DFT results

Within r2SCAN meta-GGA, VPd2Au (Pmmm) is found to have a DOS at the Fermi level (SOC included) of 0.54 per eV per atom.

Within r2SCAN meta-GGA, YPTe (Pnma) is found to have a DOS at the Fermi level (SOC included) of 0.03 per eV per atom.